DFT results

Mg3Co2Mn (space group P4/mmm), on the lattice of MnCo2Tl3; HSE; computed band gap Eg: 0.00 eV
TiBr2Cl (space group Amm2), -1% biaxial strain in the (100) plane; DFT-LDA; computed band gap Eg: 0.19 eV
Sr4Au4AsPBi2 (space group P3m1); rMS-RPBEl; computed band gap Eg: 0.00 eV
MnTbSb2 (space group P4/nmm), -1.2% biaxial strain in the (001) plane; HSE; computed band gap Eg: 0.00 eV
ZnSiO3 (space group Amm2), on the lattice of ZnGeO3; GGA-PBEsol; computed band gap Eg: 2.56 eV
MgCu2-type Ni2Sc, +2% uniaxial strain along [001]; HSE; computed band gap Eg: 0.00 eV
Cu3Zn4 (space group I4/mmm), +3% uniaxial strain along [110]; HSE; computed band gap Eg: 0.00 eV
Ni3Pd3Sn2 (space group P21/m), +4.5% shear strain between [001] and [010]; vdW-DF2; computed band gap Eg: 0.00 eV
Al2In3As2Sb3 (space group R3m); vdW-DF-C09; computed band gap Eg: 0.00 eV
CdN3 (space group P21/c), at 8 GPa; HSE06+D3; computed band gap Eg: 1.02 eV
langasite-type Fe3Sr3Si2SbO14, spins parallel; WC; computed band gap Eg: 0.61 eV
C4H6N4O3S2 (space group P-1); HSE06+D3(BJ); computed band gap Eg: 4.50 eV